sulfur dibromide (SBr2) (space group P2_1, monoclinic)
functional: rev-vdW-DF2
average volume per atom: 29 Å³/atom

Mg6Ni16Ge7 (space group Fm-3m)
functional: r2SCAN meta-GGA
total magnetic moment per atom: 0.0 μB/atom

Mn2CoIn (space group Imm2)
functional: r2SCAN meta-GGA
average volume per atom: 15 Å³/atom

potassium yttrium sulfate (KY(SO4)2) (space group C2, monoclinic)
functional: r²SCAN, of the electrons alone, at long wavelengths
refractive index n: 1.585
Δn: 0.049

Ga4Zn4Cd2Sr3Ge2 (space group I4/mmm, tetragonal)
functional: r2SCAN meta-GGA
total magnetic moment per atom: 0.0 μB/atom

OsNi2W2Ta3 (space group Pmma, orthorhombic)
functional: GGA-PBE
density: 16.52 g/cc
energy above the convex hull of competing phases: 58 meV per atom
atomisation energy per atom: 7.61 eV atom⁻¹
electronic density of states at the Fermi level N(E_F): 0.48 per eV per atom

Sc2Si (space group Pnma, orthorhombic)
functional: r2SCAN meta-GGA
ΔH_f: -0.7 eV atom⁻¹

K3P (space group P63cm)
functional: LAK
ΔH_f: -0.4 eV atom⁻¹

NaBaAs (space group P4/nmm)
functional: r2SCAN meta-GGA
density: 4.30 g/cc
energy above the convex hull of competing phases: 22 meV per atom
atomisation energy per atom: 3.05 eV atom⁻¹

ZrSc2Ge2 (space group P4/mbm, tetragonal)
functional: r2SCAN meta-GGA
density: 5.44 g/cc
energy above the convex hull of competing phases: 117 meV per atom
atomisation energy per atom: 5.10 eV atom⁻¹
electronic density of states at the Fermi level N(E_F): 0.67 per eV per atom

WBaSiN4 (space group I-4, tetragonal)
functional: HSE06 hybrid DFT
calculated bandgap: 3.6 eV

Ag3Sb (space group P4/mmm, tetragonal)
functional: r2SCAN meta-GGA
ΔH_f: 0.1 eV atom⁻¹
experiment: Ag3Sb (phase not stated): formation enthalpy = -23 kJ/mol, or -0.0596 eV/atom (298 K)

TiCsBr4 (space group Cmcm, orthorhombic)
functional: r²SCAN+U+rVV10
average volume per atom: 34 Å³/atom

V2Ta3Si3 (space group P6_3/mcm, hexagonal)
functional: GGA-PBE
ΔH_f: -0.6 eV atom⁻¹

Rh4Cu3CaO12 (space group Im-3, cubic)
functional: r2SCAN meta-GGA
density: 6.87 g/cc
energy above the convex hull of competing phases: 6 meV per atom
atomisation energy per atom: 4.61 eV atom⁻¹
electronic density of states at the Fermi level N(E_F): 0.49 per eV per atom

TcMnBa2O6 (space group R-3m, rhombohedral)
functional: r²SCAN+U
density: 6.52 g/cc
energy above the convex hull of competing phases: 40 meV per atom

Ce3Si2B12 (space group Cmmm, orthorhombic), compare: elements
functional: GGA-PBEsol
GGA-PBEsol atomic volume: 11.35 Å³/atom
formation energy calculated with the PBEsol functional: -0.530 eV atom⁻¹
largest magnetic moment on any atom in GGA-PBEsol: 0.28 Bohr magnetons

IrNiSc (space group Imma, orthorhombic)
functional: r2SCAN meta-GGA
total magnetic moment per atom: 0.0 μB/atom

OsAlSr2O6 (space group Cmmm, orthorhombic)
functional: r2SCAN meta-GGA
average volume per atom: 12 Å³/atom

Mn2LiHF4 (space group I4_1/amd, tetragonal)
functional: r²SCAN+U
average volume per atom: 13 Å³/atom

CrTiF5 (space group C2/c)
functional: r²SCAN+U
average volume per atom: 14 Å³/atom

Mn3CoRbO8 (space group Cm, monoclinic)
functional: r²SCAN+rVV10
G: 75 GPa
E-modulus: 197 GPa

MoCaKF5 (space group Pmmm, orthorhombic)
functional: HSE06 hybrid DFT
average volume per atom: 20 Å³/atom

Cs2PbO2 (space group P-1)
functional: r²SCAN+rVV10
density: 6.07 g/cc
energy above the convex hull of competing phases: -15 meV per atom
atomisation energy per atom: 3.50 eV atom⁻¹